Simulation summary

triclinic Bi4 O7 (space group P-1)
functional: r2SCAN
photon energy at which the absorption coefficient reaches 10 μm⁻¹: 2.329 eV
optical reflectivity at a wavelength of 589 nm: 23.87 %
index of refraction at 589 nm: 2.896
Im(ñ) at 589 nm: 0.189
index of refraction at 193 nm: 2.281
Im(ñ) at 193 nm: 1.637

tetragonal Bi1 I2 La1 O2 (space group P4mm)
functional: HSE06+D3
photon energy at which the absorption coefficient reaches 10 μm⁻¹: 3.932 eV
optical reflectivity at a wavelength of 589 nm: 17.39 %
index of refraction at 589 nm: 2.430
Im(ñ) at 589 nm: 0.000
index of refraction at 193 nm: 2.448
Im(ñ) at 193 nm: 1.866

cubic As1 B4 P3 (space group P-43m)
functional: GW (G0W0 from HSE06)
photon energy at which the absorption coefficient reaches 10 μm⁻¹: 4.475 eV
optical reflectivity at a wavelength of 589 nm: 24.41 %
index of refraction at 589 nm: 2.953
Im(ñ) at 589 nm: 0.000
index of refraction at 193 nm: 4.737
Im(ñ) at 193 nm: 1.549

cubic BP
functional: HSE06
photon energy at which the absorption coefficient reaches 10 μm⁻¹: 4.393 eV
optical reflectivity at a wavelength of 589 nm: 23.72 %
index of refraction at 589 nm: 2.899
Im(ñ) at 589 nm: 0.000
index of refraction at 193 nm: 4.707
Im(ñ) at 193 nm: 1.230
experimental value: refractive index = 3

monoclinic Ag1 Ga1 P2 S6 (space group C2)
functional: r²SCAN+D3(BJ)
photon energy at which the absorption coefficient reaches 10 μm⁻¹: 3.075 eV
optical reflectivity at a wavelength of 589 nm: 24.46 %
index of refraction at 589 nm: 2.942
Im(ñ) at 589 nm: 0.196
index of refraction at 193 nm: 2.523
Im(ñ) at 193 nm: 1.630

trigonal Ag1 Al1 S2 (space group P3m1)
functional: MN15-L
photon energy at which the absorption coefficient reaches 10 μm⁻¹: 3.504 eV
optical reflectivity at a wavelength of 589 nm: 20.86 %
index of refraction at 589 nm: 2.681
Im(ñ) at 589 nm: 0.000
index of refraction at 193 nm: 2.743
Im(ñ) at 193 nm: 1.279
experimental value: Ag1 Al1 S2 (chalcopyrite, I-42d): refractive index = 2.3

tetragonal Al3 As2 P1 (space group I-4m2)
functional: mBEEF
photon energy at which the absorption coefficient reaches 10 μm⁻¹: 3.591 eV
optical reflectivity at a wavelength of 589 nm: 25.23 %
index of refraction at 589 nm: 3.019
Im(ñ) at 589 nm: 0.000
index of refraction at 193 nm: 1.577
Im(ñ) at 193 nm: 3.000

monoclinic N1 P1 Si2 (space group P2/m)
functional: MS-B86bl
photon energy at which the absorption coefficient reaches 10 μm⁻¹: 2.026 eV
optical reflectivity at a wavelength of 589 nm: 31.24 %
index of refraction at 589 nm: 3.442
Im(ñ) at 589 nm: 0.540
index of refraction at 193 nm: 2.305
Im(ñ) at 193 nm: 1.940

cubic Au3 Cu1 In4 Zr4 (space group P-43m)
functional: r2SCAN
photon energy at which the absorption coefficient reaches 10 μm⁻¹: 0.999 eV
optical reflectivity at a wavelength of 589 nm: 52.76 %
index of refraction at 589 nm: 4.650
Im(ñ) at 589 nm: 2.729
index of refraction at 193 nm: 1.536
Im(ñ) at 193 nm: 2.314

Cd8S6TeSe (space group Pm)
functional: TM
photon energy at which the absorption coefficient reaches 10 μm⁻¹: 2.651 eV
optical reflectivity at a wavelength of 589 nm: 21.93 %
index of refraction at 589 nm: 2.726
Im(ñ) at 589 nm: 0.291
index of refraction at 193 nm: 1.975
Im(ñ) at 193 nm: 1.656

monoclinic Cd3 K3 Na3 Pb1 S12 Sn2 (space group C2)
functional: MS2
photon energy at which the absorption coefficient reaches 10 μm⁻¹: 2.449 eV
optical reflectivity at a wavelength of 589 nm: 19.67 %
index of refraction at 589 nm: 2.592
Im(ñ) at 589 nm: 0.074
index of refraction at 193 nm: 1.934
Im(ñ) at 193 nm: 1.525

tetragonal C4 Co1 N6 (space group P42/mnm)
functional: HSE06
photon energy at which the absorption coefficient reaches 10 μm⁻¹: 5.344 eV
optical reflectivity at a wavelength of 589 nm: 7.119 %
index of refraction at 589 nm: 1.728
Im(ñ) at 589 nm: 0.000
index of refraction at 193 nm: 1.800
Im(ñ) at 193 nm: 0.026